Computed values

PBEsol run on NiAs-type MoN, +1.5% uniaxial strain along [11-20] finished: unit-cell parameter c = 5.621 Å, ρ = 9.247 g/cc, mean distance to the closest neighbouring atom = 2.161 Å, smallest first-neighbour distance of nitrogen = 2.161 Å, maximum first-shell bond length around nitrogen = 2.164 Å, average lateral strain = -0.367 % [experiment: unstrained MoN (phase not stated): density = 9180 kg/m³]